We ran DFT-r2SCAN on Nb₃C₂(101) (space group No. 12) and found that its specific surface energy is 2.25 J/m².
We ran r²SCAN+U on double perovskite strontium nickel tungstate(001) (space group No. 87) and found that its specific surface energy is 1.34 J/m².
We ran DFT-r2SCAN on Au₂Ge(010) (space group No. 65) and found that its specific surface energy is 0.39 J/m².
When Al₄Ti₈CN₃(01-11) (space group No. 164) is calculated with DFT-r2SCAN, the specific surface energy is 2.04 J/m².
When Sn₂PdCa(010) (space group No. 63) is calculated with DFT-r2SCAN, the specific surface energy is 0.62 J/m².
When the (111) face of coldwellite (Ag₂Pd₃S) (same orientation, cut at a different position) is calculated with DFT-r2SCAN, the specific surface energy is 0.96 J/m².
We ran DFT-r2SCAN on IrMoTa₂(211) (space group No. 131) and found that its specific surface energy is 2.89 J/m².
We ran DFT-r2SCAN on the (01-12) surface of CaSbO3 (space group R3) (remark: may be polar) and found that its specific surface energy is 0.55 J/m².
When NbYCa₂O₆(010) (space group No. 14) is calculated with DFT-r2SCAN, the specific surface energy is 1.22 J/m².
When Ga₁₃Nb₅(191) (space group No. 65) is calculated with DFT-r2SCAN, the specific surface energy is 1.57 J/m².
When Pt₂YB(10-11) (space group No. 180) is calculated with DFT-r2SCAN, the specific surface energy is 1.84 J/m².
When lanthanum copper oxytelluride(102) (space group No. 129) is calculated with DFT-r2SCAN, the specific surface energy is 0.48 J/m².
When IrCo₂(130) (space group No. 63) is calculated with r²SCAN+rVV10, the specific surface energy is 2.61 J/m².
We ran DFT-r2SCAN on AlFe₄Si₃(0001) (space group No. 146) and found that its specific surface energy is 2.30 J/m².
We ran r²SCAN+rVV10 on famatinite-type Cu₃AsSe₄(112) and found that its specific surface energy is 0.47 J/m².
When Nb₂Hf₃As₃(10-10) (space group No. 193) is calculated with DFT-r2SCAN, the specific surface energy is 1.32 J/m².
When Sn₂CdTe₃(01-12) (space group No. 164) is calculated with r²SCAN+rVV10, the specific surface energy is 0.34 J/m².
When CdAgZr₂(001) (space group No. 99) is calculated with DFT-r2SCAN, the specific surface energy is 1.03 J/m².
When LuGaB₂O₆(10-14) (space group No. 148) is calculated with DFT-r2SCAN, the specific surface energy is 0.90 J/m².
When In₂ZnGeN₄(010) (space group No. 31) is calculated with r²SCAN+rVV10, the specific surface energy is 1.80 J/m².
When GaLi₅Ge₂O₈(10-1) (space group No. 9) is calculated with DFT-r2SCAN, the specific surface energy is 1.10 J/m².
When the (310) surface of Pb15MgTe16 (space group Im-3m) is calculated with DFT-r2SCAN, the specific surface energy is 0.25 J/m².
We ran r²SCAN+rVV10 on the (22-1) face of realgar (arsenic(II) sulfide) (space group No. 14) and found that its specific surface energy is 0.19 J/m².
We ran DFT-r2SCAN on the (010) surface of Sr3Ni4Cu2P6 (space group Immm) (no spin) and found that its specific surface energy is 0.88 J/m².
We ran r²SCAN+rVV10 on Al₅Sr(0001) (space group No. 191) and found that its specific surface energy is 1.03 J/m².
When Ni₂Er₇Te₂(011) (space group No. 44) (treated as non-magnetic) is calculated with r²SCAN+rVV10, the specific surface energy is 0.97 J/m².
We ran r²SCAN+rVV10 on SbPO₂F₆(010) (space group No. 2) and found that its specific surface energy is 0.13 J/m².
When AsTe(210) (space group No. 225) is calculated with DFT-r2SCAN, the specific surface energy is 0.25 J/m².
When Nb₄O₅(110) (space group No. 137) is calculated with DFT-r2SCAN, the specific surface energy is 1.86 J/m².
We ran r²SCAN+rVV10 on AlSc₃Si₂(010) (space group No. 63) and found that its specific surface energy is 1.28 J/m².
When ordered CuIn₀.₅Al₀.₅Se₁.₅S₀.₅(11-1) (space group No. 1) is calculated with DFT-r2SCAN, the specific surface energy is 0.47 J/m².
We ran DFT-PBEsol on the (103) surface of ScSnO (space group P4/nmm) and found that its specific surface energy is 0.88 J/m².